First-principles data

hexagonal dysprosium rhodium silicide (DyRh3Si2) (P6/mmm)
functional: DFT (r2SCAN)
mean interband ε2 from 800 to 2500 nm: 30

Ag2Cr2AsS6 (C2/m)
functional: DFT (r2SCAN)
mean Bader charge (Ag): 0.43 e
mean Bader charge (Cr): 1.41 e
mean Bader charge (As): 1.04 e
mean Bader charge (S): -0.79 e